Calculated properties

Task: estimate the LDA result for chalcopyrite SnZnAs₂ ((001) plane strained biaxially by +1%, remaining dimensions unchanged).
Answer: E(ε) − E(0) 2.079 meV atom⁻¹ and average in-plane stress (tensile positive) 1.356 GPa

Task: estimate the LDA (VWN) result for trigonal SnHfSe₂Te₂ (P3m1).
Answer: electronic DOS in a window of about ±0.2 eV centered on the Fermi energy 0.242 states/eV per atom

Q: What does LDA give for cubic Li₂AuHf (F4̄3m)?
A: The average volume per atom is 16 Å^3/atom.

Task: estimate the HSE06 result for Zn4N2BrI (R-3m).
Answer: E_form 0.0 eV atom⁻¹